First-principles data

## C4MoWZr2 [P2/m], neutral vacant molybdenum site (Va_{Mo}), supercell of 32 atoms
r²SCAN+SOC results
density of states N(E) averaged over approximately E_F ± 0.4 eV: 0.303 states/eV per atom